| Crystal | Space group | Case | Theory | Remark | Result |
|---|---|---|---|---|---|
| perovskite CaHfO3 | - | - | DFT (r2SCAN) | - | Debye sound velocity 4.22 km/s; longitudinal sound velocity along the fastest direction 6.86 km/s; min. single-crystal sound speed (all directions) 3.58 km/s; acoustic impedance Z (polycrystal) 46.1 MRayl; κ_min (Cahill, 300 K) 1.20 W/m·K |
| tetragonal AlReSi | P4/nmm | - | DFT (r2SCAN) | - | crystallographic density Dx 9.89 g/cm³; cohesive energy per atom 5.79 eV atom⁻¹ |
| Mn3Pd5 | Cmmm | (221) surface | DFT (r2SCAN) | - | vacuum work function 4.57 eV |
| Zn2Si2AsP3 | C2 | - | AMSET without the carriers' screening of phonons (r2SCAN's bands fitted to HSE06's, with spin-orbit coupling) | - | AMSET hole drift mobility at T = 600 K 104 cm²/Vs; Seebeck coefficient calculated with AMSET at 600 K and a hole concentration of 10¹⁹ cm⁻³ 392 μV K⁻¹; AMSET-calculated p-type mobility at 600 K along the axis with the second-highest mobility 95 cm²/Vs; hole POP scattering rate at 600 K (undoped crystal) 30.6 per ps; relative contribution of polar optical phonons to hole scattering in the pure crystal at 600 K 90 %; electrical conductivity σ computed with AMSET for 10¹⁹ cm⁻³ hole doping at 600 K 91 S/cm |
| monoclinic BaO2Sn | P21/c | - | hybrid DFT (HSE06) | - | ε_inf 4.81; frequency of the softest optical mode at the Brillouin-zone center 46 1/cm; frequency of the highest optical mode at the Γ point (LO–TO splitting included) 631 1/cm |
| RbCu3O2 | P-3m1 | - | r2SCAN, of the electrons alone, at long wavelengths | - | optical birefringence 0.660; optical refractive index 2.133 |
| Cu3TaTe3S | R3m | - | r2SCAN+rVV10 | - | computed smallest direct band-gap energy Eg,dir 1.80 eV |
| rhombohedral BaP2Sn2 | R-3m | - | a fit to the RPA's screening (on r2SCAN's bands) | - | inverse screening radius 1.20 Å⁻¹ |
| AlB2-type B2Hf | P6/mmm | - | the bands' velocities (r2SCAN, with PBEsol's spin-orbit correction) | - | plasma frequency (r2SCAN, with any SOC correction) 4.63 eV |
| hexagonal Fe2Mn3Si3 | P63/mcm | - | DFT (r2SCAN) | - | ωp,mid/ωp,max (principal values) 0.60; total solar absorptance of a smooth, flat surface 46 %; visible light transmittance of a film 10 nm thick 24 %; plasmonic figure of merit −ε′/ε″ at 633 nm 0.00; reflectance (633 nm) 54 %; ΔR between polarizations at 633 nm 2 points |
| triclinic GeHg3O4 | P1 | gap: HSE06, wavelength: 589, thickness: 500 | r2SCAN with independent particles and HSE06's gap | - | spread of the absorption onset energy E_onset between polarisations 0.06 eV; absorption coefficient at 589 nm 0.00 per μm; photovoltaic efficiency limit for an absorber thickness of 500 nm 0.5 %; ε∞ (IPA) 4.45; Abbe number 14.7 |
| orthorhombic LiO2Ru | Pnnm | - | DFT (r2SCAN) | - | crystallographic density Dx 6.70 g/cm³; energy relative to competing phases 93 meV/atom; cohesive energy per atom 4.81 eV atom⁻¹; density of states at the Fermi level 0.39 per eV per atom |
| orthorhombic MgN2Si | Pna21 | - | AMSET without the carriers' screening of phonons (r2SCAN's bands fitted to HSE06's, with spin-orbit coupling) | - | AMSET hole drift mobility at T = 600 K 6 cm²/Vs; p-type PF_max (AMSET, 600 K) 6.3 μW/(cm K²); Seebeck coefficient calculated with AMSET at 600 K and a hole concentration of 10¹⁹ cm⁻³ 484 μV K⁻¹; peak p-type ZT at 600 K with an assumed lattice thermal conductivity 0.33; AMSET-calculated p-type mobility at 600 K along the axis with the second-highest mobility 4 cm²/Vs; hole POP scattering rate at 600 K (undoped crystal) 148.5 per ps |
| pyroxene-type BiGaO3 | - | - | hybrid DFT (HSE06) | - | κ_lat (a axis, 300 K, HSE06 BTE) 4.26 W/m·K; lattice thermal conductivity along the b axis at 300 K from the Boltzmann transport equation with HSE06 2.74 W/m·K; lattice thermal conductivity along the c axis at 300 K (BTE, HSE06) 1.66 W/m·K; cutoff MFP giving half of the total lattice thermal conductivity at 300 K by the BTE with the HSE06 hybrid functional 10.9 nm; average lattice thermal conductivity without isotope scattering at 300 K from the Boltzmann transport equation using HSE06 2.90 W/m·K; HSE06-BTE ratio of four-phonon to total scattering for heat-conducting modes at T = 300 K 13.8 % |
| orthorhombic GaGeTi | Cmcm | - | r2SCAN+rVV10, for the best-conducting or the mean polarisation | above a zero of ε1 at 1.30 eV that is too damped to count | lowest plasmon energy (best-conducting or mean polarization) 17.23 eV |
| double perovskite AlCa2NbO6 | - | - | an optimally tuned hybrid (PBE-based, with a spin-orbit correction) | - | computed band gap indirectness (E_dir − Eg) from the optimally tuned hybrid 0.08 eV |